O-transfer step from adsorbed HCOO to the Rh(100) surface, HCOO* → HCO* + O* by rev-vdW-DF2 => TS C···O distance (bond cleavage) 1.93 angstrom, modulus of the imaginary harmonic frequency of the transition structure on a rigid slab 395 1/cm, net QTAIM charge on the adsorbate in the transition state -0.87 e, zero-point vibrational energy correction to the forward reaction barrier -0.08 eV
CH3OH* → CH3* + OH* on Co/Si-terminated CoSi2(110) by rev-vdW-DF2 => TS C···O distance (bond cleavage) 2.21 angstrom, modulus of the imaginary harmonic frequency of the transition structure on a rigid slab 338 1/cm, net QTAIM charge on the adsorbate in the transition state -0.53 e, zero-point vibrational energy correction to the forward reaction barrier -0.18 eV
decomposition of adsorbed HCOOH to adsorbed HCO and adsorbed OH on Ru(0001) with 5.9 preadsorbed Cl atoms per nm², 1.02 nm² of surface per periodic cell by rev-vdW-DF2 (remark: the barrier may be too high, as the path starts above the reactants' lowest state) => TS C···O distance (bond cleavage) 2.04 angstrom, modulus of the imaginary harmonic frequency of the transition structure on a rigid slab 227 1/cm, net QTAIM charge on the adsorbate in the transition state -0.67 e, zero-point vibrational energy correction to the forward reaction barrier -0.07 eV